Simulation summary

MACE-MPA-0 (machine-learned potential) run on ScCu3AlO6 [R3m] finished: formation energy = -1.81 eV/atom